First-principles data

Compound; System; Functional; Remark; Quadrupole coupling C_Q of ⁶⁷Zn [MHz]
a-InGaZnO4 cooled at a rate of 270 × 10¹² K/s; "Zn atom (bonded to 3 O; to 4 O without the defect; 2.35 Å from the defect) at an O vacancy holding one H (charge +1; as H on metal; the missing O was bonded to 2 In, 1 Ga and 1 Zn; nearest metals Ga at 1.8 Å, In at 2.2 Å, In at 2.3 Å, Zn at 2.4 Å and In at 3.6 Å)"; HSE06 on r²SCAN geometries; "such values missed their lab check; a learned potential made the glass"; 47.6